Calculated properties

G0W0@ωB97X-D3(BJ)//ωB97X-D3(BJ) run on gaseous c-C5F10, name: decafluorocyclopentane (remark: not checked against measurements) finished: negative of the energy of occupied level 15 relative to vacuum, counted from the highest, degenerate levels grouped = 39.0 eV, negative of the energy of occupied level 16 relative to vacuum, counted from the highest, degenerate levels grouped = 39.5 eV, negative of the energy of occupied level 18 relative to vacuum, counted from the highest, degenerate levels grouped = 40.7 eV